PBEsol predicts that Ti4Si3Pd [P4/mmm] has a density of states within about 0.2 eV of the Fermi energy of 0.739 states/eV per atom, a Voigt–Reuss–Hill shear modulus of 70.48 GPa, a Young's modulus (Voigt–Reuss–Hill average) of 184.5 GPa, a Voigt-Reuss-Hill Poisson ratio ν_VRH of 0.309, a longitudinal acoustic velocity (polycrystalline average) of 6.764 km s⁻¹ and a polycrystalline shear wave velocity of 3.557 km s⁻¹.

optB88-vdW predicts that Ba2As [I4/mmm] (+3% biaxial strain in the (100) plane, other dimensions held) has a density of states within about 0.2 eV of the Fermi energy of 0.627 states/eV per atom.

AM05 predicts that tetragonal CrTi4 [I4/m] ((001) plane strained biaxially by +3%) has a density of states within about 0.2 eV of the Fermi energy of 1.507 states/eV per atom, an elastic strain energy of 17.05 meV per atom and an avg. in-plane stress (+ = tension) of 5.697 GPa.

SCAN gives tetragonal Ni2TiSi2 [I4/mmm] (at a pressure of 10 GPa) a density of states within about 0.2 eV of the Fermi energy of 0.691 states/eV per atom.